First-principles data

compound; case; method; remark; Hirshfeld moment of K [μB]; net spin moment [μB]
one potassium atom on free-standing monolayer 1H-MoSe2 with oxygen in place of one selenium of the upper face; adatom binding site reached from the lower side; r2SCAN+rVV10; the spin state depends on the k-mesh; 0.00; 1